First-principles data

According to RPBE//rev-vdW-DF2, the reaction chain-C6* → 2 CCC* on Si-terminated PtSi(011) (axes b < a < c) (chain-C6: a chain of bare carbon atoms) (remark: not checked against measurements; the surface itself rearranges) has a reaction energy (each species adsorbed separately) of 1.87 eV.

According to r2SCAN+rVV10//rev-vdW-DF2, CH3CH(CH2)CH3 ligand loss, Al(CH3CH(CH2)CH3)(CH2CHCH2)* → Al(CH2CHCH2)* + CH3CH(CH2)CH3*, on the Al/Co-terminated (110) face of CoAl (remark: this method puts whole depositions too far uphill; the slab's lower magnetic state isn't used) has a reaction energy (each species adsorbed separately) of 0.01 eV.

At the r2SCAN+rVV10//rev-vdW-DF2 level, the surface reaction CH3NHC_ads → CH3NC_ads + H_ads on single-crystal Cu(111) (remark: not checked against measurements) shows a reaction energy (each species adsorbed separately) of -0.10 eV.

At the RPBE//rev-vdW-DF2 level, scission of surface-bound Mo(C2H4)Cl3 into surface-bound MoCl3 and C2H4 on Mo(110) (remark: this method puts whole depositions too far uphill) shows a reaction energy (each species adsorbed separately) of 0.23 eV.

At the rev-vdW-DF2//r2SCAN+rVV10 level, the reaction C2H5O* + H2 → EtOH + H* at a full inhibitor layer of ethanol (bound by EtOH → C2H5O* + ½ H2; 5.7 per nm²) on clean (0001) facet of Ru (1.57 nm² cell) (remark: r2SCAN+rVV10 missed its lab check on layers' densities and losses) shows a reaction energy (from the separated reactants to the adsorbed products) of -0.62 eV, a reaction energy (from the separated reactants to the separated products) of -0.05 eV and a desorption energy of the gaseous product of 0.56 eV.

At the r2SCAN+rVV10 level, the reaction O-H* + B2H6 → O-BH2* + BH3* + H2 (with further changes of bonds) on amorphous SiO2 with 4.1 OH per 100 Å² of surface (1.45 nm² cell) (remark: not checked against measurements; one patch of a glass that a learned potential made; other bonds change too; the slab has a lower form) shows a reaction energy (from the separated reactants to the adsorbed products) of -0.08 eV, a reaction energy (from the separated reactants to the separated products) of 0.11 eV and a desorption energy of the gaseous product of 0.18 eV.

According to r2SCAN+rVV10, the etch step (*Si)2(*SiF)GeF → the surface without it + GeF2(g) (GeF2 leaving, with its neighbour's F) on Si0.5Ge0.5(100) (2×1) reconstruction with one F on each atom of the dimers (at a site where one Ge atom starts bonded to F at 1.74, Si at 2.40, Si at 2.41, Si at 2.46 Å, 1.22 nm² cell) (remark: this method missed its lab check on desorption; for the first to leave a perfect terrace; one random arrangement of the alloy; other bonds change too) has a reaction energy (to the separated products) of 4.39 eV.

At the optB88-vdW//rev-vdW-DF2 level, the surface reaction SiBr* + H* → HBr* + Si* on the Si-terminated NbSi2(10-12) surface (remark: not checked against measurements) shows a reaction energy (each species adsorbed separately) of 1.50 eV.

According to r2SCAN+rVV10//rev-vdW-DF2, the reaction C2H5* → CH3CH* + H* on Ni/Si-terminated NiSi(010) (axes b < a < c) (remark: not checked against measurements) has a reaction energy (each species adsorbed separately) of -0.16 eV.

According to optB88-vdW//rev-vdW-DF2, TiI2* → TiI* + I* on the Si/Ti-terminated C54-TiSi2(131) surface (lattice parameters a < b < c) (remark: this method puts whole depositions too far uphill) has a reaction energy (each species adsorbed separately) of 0.64 eV.

According to optB88-vdW//r2SCAN+rVV10, the reaction O-H* + Hf(NMe2)4 → O-Hf(NMe2)3* + HNMe2 (Hf(NMe2)4 = tetrakis(dimethylamido)hafnium) on amorphous HfO2 with 6.7 OH per 100 Å² of surface (1.19 nm² cell) (remark: not checked against measurements; one patch of a glass that a learned potential made) has a reaction energy (from the separated reactants to the adsorbed products) of -3.09 eV, a reaction energy (from the separated reactants to the separated products) of -2.02 eV and a desorption energy of the gaseous product of 1.08 eV.

According to r2SCAN+rVV10, the reaction Si-N + H2O → Si-OH + H-N of one molecule with one Si-N bond in amorphous Si2N2O (at one 1.88 Å bond picked for a low transition state, with the attacked Si bonded to 4 N, and the leaving N to 3 Si at angles of 89° and 156° to the bond) (remark: this method missed its lab check on reaction energies; a learned potential made the glass) has a reaction energy (from the free gas and the empty glass, negative if favourable) of -1.40 eV.

According to rev-vdW-DF2//r2SCAN+rVV10, the reaction [C6H13S]* + MoCl5 → Cl* + [C6H13S]MoCl4 at a full inhibitor layer of hexanethiol (bound by HexSH → C6H13S* + ½ H2; 5.6 per nm²), less one molecule per cell, on clean TiN(100) (1.78 nm² cell) (remark: not checked against measurements) has a reaction energy (from the separated reactants to the separated products) of -0.23 eV.

According to r2SCAN+rVV10//rev-vdW-DF2, surface decomposition of CH3C(C)CH3* to CH3C(C)CH2* + H* on the Si termination of Mo5Si3(110) (remark: not checked against measurements) has a reaction energy (each species adsorbed separately) of -0.02 eV.

According to r2SCAN+rVV10, the reaction Sr-O + H2O → Sr-OH + H-O of one molecule with one Sr-O bond in amorphous SrTiO3 (lowest found in a search over such bonds) (remark: this method missed its lab check on reaction energies; a learned potential made the glass; the search is unsure in glasses with a metal; the attacked bond doesn't fully break) has a reaction energy (from the free gas and the empty glass, negative if favourable) of -1.18 eV.

At the r2SCAN+rVV10//rev-vdW-DF2 level, the reaction CH3CH2C(O)CHCHCHCH* + O* → CH3CHC(O)CHCHCHCH* + OH* on Ir(111) (remark: not checked against measurements) shows a reaction energy (each species adsorbed separately) of -0.30 eV.